LDA predicts that SnZn3 (Pm-3m, #221) (keeping the SnNi3 lattice) has a compression modulus of 347 GPa. MEAM (force field) gives Fe2Mn (C2/m, #12) a compression modulus of 148 GPa.